Simulation summary

1. β-Si3N4(0001) with 6.0 NH2 and 6.0 NH per nm², band of the skeletal bend at N bonded to two C and Si (mixed with the skeletal bend at Si bonded to C and three N; one mode per cell) at the reacting site after the step N-H* + SiMe2(NMe2)2 → N-SiMe(NMe2)2* + CH4, 1.5 nm² cell: PBEsol (remark: not checked against measurements; the product may have lower forms; rough, from few k-points) total in-plane IR intensity per cell (both components added) 3.0 km/mol
2. H-terminated Si(111) (apart from the reaction site), band of the rock of PH2 bonded to Si (one mode per cell) at the reacting site after the step PH3(g) → PH2* + H* (at two neighbouring top atoms (bare Si and bare Si)), in-plane cell area of 1.2 nm²: PBEsol (remark: not checked against measurements; the product may have lower forms) IR intensity per cell from the dynamic dipole normal to the surface 0.0 km/mol
3. α-cristobalite SiO2(101) with 4.9 single silanols per nm², band of the antisymmetric Si-O stretch of O bonded to two Si (one mode per cell) at the reacting site before the step O-SiH2I* + H2O → O-SiH2(OH)* + HI (earlier: SiH2I2 binds at O-H and loses I as HI), 1.6 nm² cell: rev-vdW-DF2 (remark: not checked against measurements) IR intensity per cell from the dynamic dipole normal to the surface 290 km/mol
4. AlN(10-10), with one F on each top Al and one H on each top N, band of the bend of NH bonded to three Al (12 modes per cell), in-plane cell area of 0.9 nm²: r2SCAN+rVV10 (remark: not checked against measurements) IR intensity per cell from the dynamic dipole normal to the surface 41 km/mol